Calculated properties

crystal  space group  system  method  result
LaRuCo2  R3m  (11-20) surface, 8.3 Å film  HSE06 hybrid DFT  workfunction 3.32 eV
orthorhombic ReFe intermetallic  Pmma  -  HISS  calculated energy gap 0.00 eV